r2SCAN+rVV10 predicts that a (111) film of Ga2Au (ca. 14 Å thick) (remark: doubtful) has a D(E) averaged from about 0.2 eV below to about 0.2 eV above EF of 0.339 states/eV per atom. PBE gives the (11-20) Ni2In-type NiMnGe surface (slab thickness = 4.1 Å) a D(E) averaged from about 0.2 eV below to about 0.2 eV above EF of 0.840 states/eV per atom, a spin polarization near EF of -40.01 % and a largest atomic spin magnetic moment of 3.177 μ_B. vdW-DF-cx gives the (11-20) CuIr surface (#166) (slab thickness = 6.7 Å) a D(E) averaged from about 0.2 eV below to about 0.2 eV above EF of 1.372 states/eV per atom. PBEsol predicts that Cu (Fm-3m) has a D(E) averaged from about 0.2 eV below to about 0.2 eV above EF of 0.298 states/eV per atom and an average vF of 10.87 10⁵ m/s. PBEsol predicts that a (010) film of MnNb (thickness ≈ 11 Å, indexed as {110} in the underlying cubic cell) has a D(E) averaged from about 0.2 eV below to about 0.2 eV above EF of 1.096 states/eV per atom, a spin polarization near EF of 14.87 % and a largest atomic spin magnetic moment of 1.553 μ_B. PBE gives Ta3Ge5Si (C2) a D(E) averaged from about 0.2 eV below to about 0.2 eV above EF of 0.387 states/eV per atom. LDA gives the (110) surface of L10 CoNi (P4/mmm) (10.3 Å film) a D(E) averaged from about 0.2 eV below to about 0.2 eV above EF of 1.296 states/eV per atom, a spin polarization near EF of -77.27 % and a largest atomic spin magnetic moment of 1.829 μ_B. PBEsol gives the (110) NbTi2N3 surface (#139) (slab thickness = 8.6 Å) a D(E) averaged from about 0.2 eV below to about 0.2 eV above EF of 0.478 states/eV per atom. LDA gives MoNb (#141) a D(E) averaged from about 0.2 eV below to about 0.2 eV above EF of 0.601 states/eV per atom. PBEsol predicts that the (010) Pt3Ge surface (#12) (slab thickness = 3.9 Å) has a D(E) averaged from about 0.2 eV below to about 0.2 eV above EF of 0.784 states/eV per atom. r²SCAN predicts that the (101) CoSc2 surface (#140) (slab thickness = 6.3 Å) has a D(E) averaged from about 0.2 eV below to about 0.2 eV above EF of 1.090 states/eV per atom. PBE predicts that the (10-10) dhcp cobalt surface (#194) (slab thickness = 6.5 Å) has a D(E) averaged from about 0.2 eV below to about 0.2 eV above EF of 1.123 states/eV per atom, a spin polarization near EF of -76.48 % and a largest atomic spin magnetic moment of 1.802 μ_B. PBE predicts that a (010) film of MoWNb (~9 Å thick, indexed on the ordered crystal's axes, outermost Mo replaced by Si) has a D(E) averaged from about 0.2 eV below to about 0.2 eV above EF of 0.793 states/eV per atom. r²SCAN gives Ag3Pd (#139) a D(E) averaged from about 0.2 eV below to about 0.2 eV above EF of 0.262 states/eV per atom and an average vF of 11.08 10⁵ m/s. LDA gives the (0001) Co2Fe3 surface (#166) (slab thickness = 8.2 Å) a D(E) averaged from about 0.2 eV below to about 0.2 eV above EF of 1.009 states/eV per atom, a spin polarization near EF of -38.20 % and a largest atomic spin magnetic moment of 2.518 μ_B. RPBE predicts that the (111) surface of Ni3In (Pm-3m) (8.6 Å film) has a D(E) averaged from about 0.2 eV below to about 0.2 eV above EF of 1.101 states/eV per atom, a spin polarization near EF of -57.43 % and a largest atomic spin magnetic moment of 0.330 μ_B.